## La-doped t-HfO2 (P42/nmc, 6.25% cation substitution, 1.56% of O sites vacant for charge compensation, dopants filling successive cation planes normal to the polar-phase c axis), no external stress, supercell composition Hf30La2O63
r2SCAN+rVV10 results
remark: the tetragonal cell is distorted, and is tetragonal only on average
average transverse effective charge Z*T of La: 4.24 e
average transverse effective charge Z*T of Hf: 5.23 e
average transverse effective charge Z*T of O: -2.62 e